Calculated properties

Crystal  Space group  System  Theory  Remark  Conduction band minimum below the vacuum level [eV]
HfSnS3Se(110)  Imm2  d_slab = 5.2 Å  TASK  -  4.31
RbGeSbBr6(11-20)  P312  d_slab = 7.2 Å  r²SCAN  -  3.48
RbAu2PSe4  I222  (100) surface, 12.8 Å film  HISS  -  2.88
TiVO4(110)  Pmma  d_slab = 4.0 Å  HSE  doubtful  4.21
Al2BP3  -  (100)-cut slab, film thickness ~7 Å, plane indexed on the ordered lattice  TASK  -  4.40
AgP2VS6  -  substitutional Sb on the P site (Sb(P)) in a sheet, 1 of 4 replaced  TASK  not the ground state; doubtful  5.71
MgTe  P42/mnm  (100) surface, 15.5 Å film  r²SCAN  -  3.41
CsRb4I5(11-20)  R-3m  d_slab = 10.4 Å  GGA-PBEsol  -  1.79
Mo4TeSe2S5  -  nanosheet  r²SCAN  doubtful  4.00
Ge2Si  P2/m  (001) surface, 9.7 Å film, hydrogen-capped  vdW-DF3-opt2  -  3.97
ZnSb2(100)  P21/c  d_slab = 9.8 Å  rev-vdW-DF2  -  3.93
LaBiO2Te(100)  I4mm  d_slab = 4.0 Å  r²SCAN  -  2.67
UO2F2  -  substitutional H on the F site (H(F)) in a sheet, 1 of 14 replaced  GGA-PBEsol  -  6.50
alpha-Zr2N2S(11-20)  -  d_slab = 7.2 Å  HLE17  -  4.09
Cu2GeS3(100)  Imm2  d_slab = 9.4 Å  r2SCAN+SOC  -  4.89
HgZnSSe(010)  Pm  d_slab = 14.1 Å  HSE  -  4.32
HfS2Cl2  C2/m  nanosheet, number of layers: 1  r2SCAN+D3(BJ)  -  4.17
CuAsO4  I41md  (110) surface, 4.5 Å film  v2-sregTM  -  7.27
Bi2Te3  -  neutral Bi vacancy (5-fold site) in a sheet, 30-atom cell  r²SCAN  -  4.13
Cu2TeSe3(010)  Cc  d_slab = 17.1 Å  WC  -  4.59
alpha-ZrNCl  Pmmn  sheet, 1 layer  rVV10  -  4.72
Ag2GeS2Se(100)  Cmc21  d_slab = 5.9 Å  GGA-PBEsol  -  4.18
MgCdZn3Te5  -  (010)-cut slab, ~9 Å thick, indexed on the ordered crystal's axes, outermost Te replaced by O  r²SCAN  -  3.93
Sr2Sn  Pnma  (001) surface, 15.0 Å film  HSEsol  -  2.26